First-principles data

Al-terminated V2AlC (0001)–Au (001) interface by r2SCAN+rVV10 (remark: this method failed its lab check) => W_sep 3.35 J m⁻², W_adh (upper limit 2 × metal surface energy) 2.79 J m⁻², equilibrium contact angle 0 °
hexagonal V2AlC (0001) on cubic CoSi2 (111) by r2SCAN+rVV10 => W_sep 4.62 J m⁻², minimum interfacial distance 2.31 Å, Φ(V2AlC) − Φ(CoSi2) -0.25 eV